Fe<sub>4</sub>PdPt<sub>3</sub> (I4/mmm) was studied in r2SCAN+rVV10, where its V/N equals 14 Å3/atom.

BeAg2GeSe4 (I-4) was studied in r2SCAN, where its V/N equals 23 Å3/atom.

BeCd<sub>2</sub>Zn<sub>2</sub>S<sub>5</sub> (Imm2) was studied in PBEsol, where its polycrystalline transverse sound velocity equals 2.568 km/s and its elastic-constant Debye temperature T<sub>D</sub> equals 315.2 K.

CaHfGeO<sub>5</sub> (C2/c) (+1% biaxial strain in the (001) plane) was studied in r2SCAN, where its calculated direct gap E<sub>g</sub>,dir equals 4.427 eV.

Within PBEsol, ZrNb3Ti4Ge4 (Amm2) is found to have a polycrystalline longitudinal elastic wave velocity v<sub>l</sub> of 5.975 km/s, a polycrystalline transverse sound velocity of 3.175 km/s and an elastic-constant Debye temperature T<sub>D</sub> of 416.2 K.

Ga<sub>3</sub>PAs<sub>2</sub> (I-4m2) was studied in PET-MAD-S 1.6+D3(BJ) (machine-learned potential), where its average κ<sub>L</sub> at 300 K equals 32.12 W/m-K, its κ<sub>ph</sub>(300 K) perpendicular to the c axis equals 35.06 W/m-K and its average lattice thermal conductivity of the isotopically pure crystal at 300 K equals 32.76 W/m-K.

Within rVV10, GaCl2I (P-1) (at 2 GPa) is found to have a frequency of the lowest Γ-point optical mode (negative values denote imaginary frequencies) of 36.15 cm-1.

MgHgZnCdTe<sub>4</sub> (Cm) (-2% biaxial strain in the (010) plane) was studied in r2SCAN+D4+SOC, where its V/N equals 32 Å3/atom.